## AlB4Sb5 (R3m)
LAK results
density of electronic states g(E) within roughly 0.2 eV on either side of the Fermi level: 0.076 states/eV per atom

## MnPt5 (Cmmm), +1% biaxial strain in the (010) plane
SCAN+rVV10 results
density of electronic states g(E) within roughly 0.2 eV on either side of the Fermi level: 0.773 states/eV per atom
spin polarization near the Fermi level: 19.86 %
highest spin moment of any atom: 4.106 μ_B

## MnPd8 (I4/mmm)
LDA results
density of electronic states g(E) within roughly 0.2 eV on either side of the Fermi level: 1.454 states/eV per atom
spin polarization near the Fermi level: 14.39 %
highest spin moment of any atom: 3.920 μ_B

## Ta2VC (P63/mmc), on the lattice of Ta2AlC
HLE17 results
density of electronic states g(E) within roughly 0.2 eV on either side of the Fermi level: 0.603 states/eV per atom
spin polarization near the Fermi level: 30.61 %
highest spin moment of any atom: 2.217 μ_B

## InSb (I4/m), on the lattice of InBi
LDA results
remark: doubtful
density of electronic states g(E) within roughly 0.2 eV on either side of the Fermi level: 0.504 states/eV per atom

## rutile VO2 (P42/mnm), on the lattice of CrO2
PBEsol results
density of electronic states g(E) within roughly 0.2 eV on either side of the Fermi level: 0.516 states/eV per atom
spin polarization near the Fermi level: 93.37 %
highest spin moment of any atom: 0.796 μ_B

## TiRhPtIn (I-4m2), on the lattice of ScRhPtIn
r2SCAN+SOC results
density of electronic states g(E) within roughly 0.2 eV on either side of the Fermi level: 0.649 states/eV per atom
mean Fermi velocity ⟨v_F⟩: 2.192 10⁵ m/s

## Zr4Mo (C2/m), on the lattice of Ta4Mo
PBEsol results
density of electronic states g(E) within roughly 0.2 eV on either side of the Fermi level: 1.151 states/eV per atom
unscreened plasma energy averaged over polarisation directions: 5.575 eV
direction-averaged resistivity scaling figure of merit (ρ_0λ): 7.601 10⁻¹⁶ Ω m²